First-principles data

At the BLYP level, a (100) slab of monoclinic WMoGe2Si2 (C2/m) (8.1 Å slab) shows a work function of 4.03 eV. At the GGA-PBEsol level, the (100) surface of TiNbSi2 (Immm) (5.4 Å film) shows a work function of 3.88 eV. At the GGA-PBEsol level, a (11-20) slab of trigonal Si2CGe (P3m1) (3.4 Å slab) shows a work function of 4.55 eV. At the GGA-PBE level, a (100) film of Pd2Au3 (about 8 Å thick ({211} on the underlying cubic axes), with Ag for the outermost Pd) shows a work function of 4.49 eV. According to GGA-PBEsol, a (0001) slab of heazlewoodite (trinickel disulfide) (9.3 Å slab) has a work function of 5.33 eV. At the LDA level, a (001) film of Ag (about 12 Å thick) shows a work function of 4.67 eV. According to LDA, a sheet of Hf2TaS5Se (Cm) (2 layers) (remark: doubtful) has a work function of 5.40 eV. At the GGA-PBE level, a (10-10) slab of MgZn2-type ZrRu2 (13.3 Å slab) shows a work function of 3.34 eV. At the LDA level, a (110) film of Mo (about 9 Å thick, with Ag for the outermost Mo) shows a work function of 4.94 eV. At the GGA-PBEsol level, a (110)-oriented slab of tantalum monocarbide (thickness ≈ 9 Å, V substituted for the outermost Ta) shows a work function of 4.46 eV. According to MS2, a (110) slab of rocksalt hafnium monocarbide (9.7 Å slab) has a work function of 3.49 eV. When HfC (Fm-3m) is measured, the work function is 3.4 eV. At the MS2 level, a (110) slab of tetragonal NbRu2Al (P4/mmm) (8.7 Å slab) shows a work function of 4.61 eV. According to r²SCAN, a (001) film of MoCo2B4 (about 12 Å thick) has a work function of 5.06 eV. At the GGA-PBE level, a two-dimensional structure of TaPt3S8 shows a work function of 5.13 eV. At the GGA-PBEsol level, a (11-20) slab of rhombohedral RuCo (R-3m) (5.2 Å slab) (remark: not the ground state) shows a work function of 4.57 eV. At the GGA-PBE level, a (100) slab of monoclinic HfZrSi2 (P2_1/m) (10.6 Å slab) shows a work function of 3.60 eV.